Computed values

r²SCAN shifted to the HSE06 gap predicts that BaYON [Pca21, no. 29] has a refractive index at 589 nm (along a) of 2.24, a refractive index at 589 nm (along b) of 2.28 and a refractive index at 589 nm (along c) of 2.23.
r²SCAN+U+rVV10 shifted to the HSE06 gap predicts that TlMnCrI6 [P312] has a refractive index at 589 nm (across c) of 2.58 and a refractive index at 589 nm (along c) of 2.49.
r²SCAN+rVV10 shifted to the HSE06 gap gives β-K2SO4-type Rb2ZnBr4 a refractive index at 589 nm (along a) of 1.76, a refractive index at 589 nm (along b) of 1.75 and a refractive index at 589 nm (along c) of 1.74.
r²SCAN shifted to the HSE06 gap gives Li2EuYF8 [I-4, no. 82] a refractive index at 589 nm (across c) of 1.45 and a refractive index at 589 nm (along c) of 1.46.